| Compound | Theory | Remark | Log10 of the tunnelling current at breakdown [A/cm²] |
|---|---|---|---|
| 1×10¹⁶ cm⁻³ doped, 10-µm-thick layer of 4H carbon | VASP (PBE) | an upper limit | -20 |
| doped Ga2AsP layer (d = 0.9 µm, N = 1·10¹⁵ cm⁻³) | band-to-band tunnelling in the simulated diode, from HSE06-matched PBE bands | an upper limit | -20 |